Simulation summary

- MgN₄Ta₂(001) surface [Cmcm, orthorhombic]: r2SCAN (remark: may be polar) E_surf 1.8 J/m2
- Ag₂BaSe₄Si [I222, orthorhombic]: an optimally tuned hybrid (PBE-based) tuned amount of Fock exchange in the short range 33.4 %, spread of the Wannier function used for tuning 2.71 Å²
- Ru₃Y₅ [P4/mmm, tetragonal]: r2SCAN incompressibility 69 GPa
- Ba₃InN₃ [P6₃/m, hexagonal], elements: metals: r2SCAN lowest energy change on exchanging the positions of two dissimilar atoms 2.77 eV
- Al₂GaN₅SiZn(104̄) surface [P2₁, monoclinic]: r2SCAN E_surf 2.1 J/m2
- delafossite CuCoO2 [R-3m], (11-20) surface, no spin: r2SCAN+U E_surf 1.8 J/m2
- Zr2NbTe2 [I4/mmm], no spin: r2SCAN+rVV10 heat of formation -0.8 eV per atom
- Ca2GaTaO6 [P21/c]: r2SCAN net spin moment 0.0 μB per atom